r2SCAN meta-GGA predicts that zircon-type TaBO$_4$ has an energy relative to the most stable decomposition products of -68 meV per atom.
r2SCAN meta-GGA predicts that LuHfTaN4 [P21] has a volume of 12.0 A^3/atom.